DFT (PBEsol) run on Ga3SbN4 (P-43m) (remark: without LO-TO splitting) finished: maximum zone-center phonon frequency (no LO-TO splitting) = 550 cm⁻¹
DFT (PBEsol) run on N2OSiZr (Cc) (remark: without LO-TO splitting) finished: maximum zone-center phonon frequency (no LO-TO splitting) = 1003 cm⁻¹